Simulation summary

formula; case; method; remark; core-level Ga 2p3/2 binding-energy shift (relative to the substrate's own line) [eV]; initial-state part of the Ga 2p3/2 shift (relative to the substrate's own line) [eV]; final-state (screening) part of the Ga 2p3/2 shift (relative to the substrate's own line) [eV]
bare, unpassivated amorphous InGaZnO₄; "surface Ga atom (bonded to 4 O, and to C of the adsorbate; 1.6 Å below the adsorbate-free surface's top heavy atom) beside intact adsorbed (3-dimethylaminopropyl)dimethylindium, coverage 0.86 per nm²"; r2SCAN ΔSCF on r2SCAN+rVV10 geometries; "its lab check passed, but had no case like this; one small patch, and a learned potential made the glass; partly dissociated, with a bond stretched by over 18%; at best metastable, as a reacted form is lower"; -0.49; -0.47; -0.02